Simulation summary

[DFT-r2SCAN] Mo2C (space group Pbcn), O bound to the Mo vacancy, O adjacent to 5 Mo and 2 C: vibrational energy ħω of O in the fixed host (lowest of three modes) = 50 meV, vibrational energy ħω of O in the fixed host (middle of three modes) = 53 meV, vibrational energy ħω of O in the fixed host (highest of three modes) = 64 meV